Simulation summary

RPBE//rev-vdW-DF2 predicts that Me-amd adsorbed on Al/Sc-terminated Al3Sc(111) (Me-amd: N,N'-dimethylacetamidinate) (remark: the same calculation in rev-vdW-DF2 missed its lab check) has a ΔE_f (vs. CH4(g), NH3(g), H2(g)) of 5.03 eV.

rev-vdW-DF2 predicts that CH2N/IrAl(110) with mixed Al/Ir termination (remark: this method missed its lab check) has a ΔE_f (vs. CH4(g), NH3(g), H2(g)) of 1.04 eV.

r²SCAN+rVV10//rev-vdW-DF2 predicts that SiClI adsorbed on Si-terminated MnP-type RhSi(011) (axes b < a < c) (remark: the same calculation in rev-vdW-DF2 missed its lab check) has a formation energy ΔE_f with respect to gaseous HCl, SiH4, HI and H2 of -3.16 eV.

DFT (PBEsol) gives the Al adatom on fcc Al(311) (ideal cut) (remark: not checked against measurements) a formation energy, with the bulk as the reference state of 0.24 eV.

optB88-vdW//rev-vdW-DF2 gives cyclo[CH(SiH2)CHCHCHCH] adsorbed on Si-terminated C49-TiSi2(021) (axes a < c < b) (remark: the same calculation in rev-vdW-DF2 missed its lab check) a ΔE_f (vs. SiH4(g), CH4(g), H2(g)) of 4.81 eV.

RPBE//rev-vdW-DF2 gives COOH/Ru(10-15) (remark: the same calculation in rev-vdW-DF2 missed its lab check) a ΔE_f (vs. H2O(g), CH4(g), H2(g)) of 1.49 eV.

hybrid DFT (HSE06) gives oxygen vacancy near the HfO2/Si(001) interface (6.5 Å into the amorphous HfO2 from interface 1, the upper (001) face of Si against HfO2, at a site bonded to 3 Hf, Fermi level at the VBM of Si, against O2 molecules) (remark: one site in one model; a lower structure may be missing; not checked against measurements) a formation energy, charge state +2 of 3.70 eV.

hybrid DFT (HSE06) predicts that interstitial oxygen near the interface between amorphous Al2O3 and the underlying amorphous InGaZnO4 (3.9 Å into the amorphous InGaZnO4 from interface 1, bonded to 1 Ga + 2 O at charge +2, bonded to 1 Ga + 2 In at charge -2, Fermi level at the VBM of amorphous InGaZnO4, against O2 molecules) (remark: one site in one model; its depth differs with its charge; not checked against measurements) has a formation energy, charge state +2 of -1.01 eV and a formation energy, charge state +1 of -0.31 eV.

DFT (r2SCAN) predicts that an oxygen vacancy near the a-Al2O3/β-Ga2O3(-201) interface (0.8 Å into the β-Ga2O3 from interface 2, at a site bonded to 3 Ga, Fermi level at the VBM of β-Ga2O3, against O2 molecules) (remark: one site in one model; not checked against measurements) has a formation energy, charge state +1 of 2.86 eV and a formation energy, charge state 0 of 4.67 eV.

RPBE//rev-vdW-DF2 gives C2 adsorbed on Hf/N-terminated HfN(100) (remark: the same calculation in rev-vdW-DF2 missed its lab check; the program warned about an electronic state) a ΔE_f [CH4(g)/H2(g) reference] of 4.20 eV.

optB88-vdW//rev-vdW-DF2 predicts that CH3CCH2 adsorbed on Si-terminated tetragonal WSi2(112) (remark: the same calculation in rev-vdW-DF2 missed its lab check) has a ΔE_f [CH4(g)/H2(g) reference] of 2.03 eV.

hybrid DFT (HSE06) gives V_O in a-InGaZnO4 (cooling rate 3 K/ps) (mean over sites, E_F = E_CBM, vs. ½O2) (remark: a learned potential made the glass; not checked against measurements; some of its traps are shallow in r2SCAN, and may ionise in a larger cell) a formation energy of the defect in the 0 charge state of 3.50 eV.